First-principles data

1. orthorhombic InZn5Cu6 (Cmmm, orthorhombic): r2SCAN reflectance (450 nm) 54 %, reflectance (550 nm) 45 %, reflectance (633 nm) 69 %, reflectance (650 nm) 80 %
2. orthorhombic Al4Sc3 (Immm, orthorhombic): r2SCAN reflectance (450 nm) 45 %, reflectance (550 nm) 53 %, reflectance (633 nm) 53 %, reflectance (650 nm) 53 %
3. tetragonal Nb14TaGe (P4/mmm, tetragonal): r2SCAN interband ε2 (3 eV) 19, interband ε2 (5 eV) 17
4. V2Rh9Ir (P4/mmm): r2SCAN interband ε2 (0.5 eV) 170, interband ε2 (0.75 eV) 111, interband ε2 (1 eV) 96, interband ε2 (1.25 eV) 78, interband ε2 (1.5 eV) 63, interband ε2 (2 eV) 50
5. C17H14BFN2O2 (P21): HSE06 calculated band gap 2.62 eV
6. tetragonal InRuScY (P4mm, tetragonal): r2SCAN nearest neighbours (Sc–Ru) 2.77 Å, nearest neighbours (Y–Ru) 2.97 Å, nearest neighbours (Sc–In) 3.09 Å
7. orthorhombic Pt2Rb3O4 (Cmcm, orthorhombic): HSE06 calculated least direct gap 1.17 eV
8. tetragonal Sn2GaAgBa (I-4m2, tetragonal): r2SCAN interband ε2 (0.5 eV) 69, interband ε2 (0.75 eV) 34, interband ε2 (1 eV) 20, interband ε2 (1.25 eV) 26, interband ε2 (1.5 eV) 23, interband ε2 (2 eV) 25